r²SCAN predicts that tetragonal HfPtNiZn (I-4m2, tetragonal) has a density of states within about 0.2 eV of the Fermi energy of 0.355 states/eV per atom and a Fermi velocity averaged over the Fermi surface of 2.749 10⁵ m/s.
r²SCAN predicts that the (100) surface of FeIrPt6 (I4/mmm) (9.6 Å film) has a magnetic moment of 0.66 μB per atom.
SOGGA11-X gives pyrope (Mg3Al2Si3O12) a computed widest band gap in the vicinity of the Fermi level of 9.427 eV and a computed energy separation between the highest filled and lowest empty states of 9.427 eV. As measured, it has a band gap of 8.7 eV (pyrope, 300 K, normal-incidence specular reflectance).
mBEEF predicts that the (11-20) surface of hexagonal LiCaSn (P-6m2, hexagonal) (7.3 Å slab) has a density of states within about 0.2 eV of the Fermi energy of 0.287 states/eV per atom.
r²SCAN gives Ni substituting for Ir in Nb3Ir (Pm-3n) (1 in 8) a substitutional energy of 1.80 eV.
GGA-PBEsol gives a neutral Zn-on-La antisite in La2ZnGe (Fm-3m) (32-atom cell, from the pure elements) a formation energy of 1.14 eV.
GGA-PBEsol predicts that Au-site Cu (site 2 of 3) in tetragonal Au6Si (P4/mmm, tetragonal) (site fraction 1/24) has a density of states within about 0.4 eV of the Fermi energy of 0.313 states/eV per atom.
r²SCAN gives neutral interstitial La in monoclinic LaAg6Al6 (C2/m, monoclinic) (simulation box of 26 atoms) a density of states within about 0.4 eV of the Fermi energy of 0.338 states/eV per atom.
r²SCAN predicts that the (100) surface of BaSbO2Cl (Cmcm) (5.8 Å film) has a surface energy γ of 0.71 J m-2.
r²SCAN gives monoclinic Y6AsS5 (C2/m, monoclinic) a θ_D from the mean sound velocity of 385.6 K.
PET-OMAD-S (machine-learned potential) predicts that rhombohedral Ge2Si7C (R3m, rhombohedral) has a Hill-averaged shear modulus G_H of 50.20 GPa, a modulus of elasticity (Hill average) of 127.5 GPa, a stiffness matrix element C11 of 156.3 GPa, a stiffness matrix element C12 of 57.88 GPa, a stiffness matrix element C13 of 50.95 GPa and a stiffness matrix element C33 of 202.8 GPa.
r2SCAN+SOC gives monoclinic TaSiC2 (Cm, monoclinic) a density of states within about 0.4 eV of the Fermi energy of 0.279 states/eV per atom.
mBEEF predicts that the (11-20) surface of rhombohedral Li4SrAs2 (R-3m, rhombohedral) (8.7 Å slab) has an ionisation energy of 4.02 eV.
HSE predicts that a neutral Au vacancy (next to 6 Ag and 6 Au) in Au3Ag2 (P4/m) (30-atom cell, Au-rich) (remark: doubtful: it includes the strain energy of another functional's geometry) has a formation energy of 0.84 eV.
rev-vdW-DF2 predicts that Sc2InS (R3m) (remark: doubtful: it includes the strain energy of another functional's geometry) has an E_f of -1.24 eV atom⁻¹.
MACE-MPA-0 (machine-learned potential) gives tetragonal Ta3MnRu2 (P4/mmm, tetragonal) a V/N of 15.3 A^3/atom.
r²SCAN predicts that monoclinic La3In2Ga2 (C2/m, monoclinic) has a V/N of 28.9 A^3/atom.
GGA-PBEsol predicts that neutral Rh on the Sc site in trigonal Sc3RhIn3Sn2 (P31m, trigonal) (simulation box of 27 atoms) has a density of states within about 0.4 eV of the Fermi energy of 0.454 states/eV per atom.
revTPSS gives cubic V3Al2C (P4132, cubic) a density of states within about 0.4 eV of the Fermi energy of 0.524 states/eV per atom.
r²SCAN gives a neutral Sc vacancy (site 1 of 2) in Y2Sc3GaN6 (C2/m) (36-atom cell) an average outward breathing displacement of the defect's nearest neighbours of 0.266 Å and a largest displacement of a host atom of 0.379 Å.
r²SCAN predicts that the (11-20) surface of rhombohedral Cr2AlC (R-3m, rhombohedral) (5.6 Å slab) has a magnetic moment of 1.18 μB per atom.
HSE predicts that the (11-20) surface of trigonal AgZnGa (P3m1, trigonal) (7.3 Å slab) has a workfunction of 3.87 eV.
r2SCAN+D3(BJ) gives HfPtSe2Te2 (Cm) a density of states within about 0.2 eV of the Fermi energy of 0.150 states/eV per atom.
r²SCAN predicts that Hf-site Bi (site 3 of 3) in hexagonal Hf5TiN6 (P-6m2, hexagonal) (site fraction 1/20) (remark: doubtful) has a substitutional energy of 7.40 eV.